Calculated properties

compound  space group  case  functional  result
NiMn₃Nb₂  P6₃/mmc, No. 194  -  Meep, on r²SCAN  dense-line contrast of the mask 92.0 %; mask-induced best-focus difference between two pitches 13.3 nm
Lu3GaN  Pm-3m  spin-orbit: if heavy  the Boltzmann equation for a metal (r²SCAN, scaled by Ziman's formula, with PBEsol's spin-orbit correction)  ρ_ph(77 K) from Ziman's formula (r2SCAN, with any SOC correction) 4.51 μΩ·cm